CH3CHCHC adsorbed on Rh(111)
functional: rev-vdW-DF2
d(C_ads–Rh_surf), shortest: 1.96 Å
maximum C-C bond length within the adsorbate: 1.51 Å
longest carbon-hydrogen bond length in the adsorbate: 1.11 Å